With HSE06 at r2SCAN's lattice, we obtain for boron replacing silicon in hafnon (HfSiO₄) (q = -1, D2d) an average B–O bond length over 4 bonds to the defect B of 1.508 Å.